Calculations on a substitutional Ga impurity at the Al site in ordered AlAs0.5P0.5 (P-4m2, #115) (1 in 16) with DFT (PBE) yield a lattice parameter a of 3.972 Å, a c-axis lattice parameter of 5.619 Å, a ⟨d⟩ from the doped site to its 4 NNs of 2.441 Å and a relative change in mean atomic volume of 0.036 %.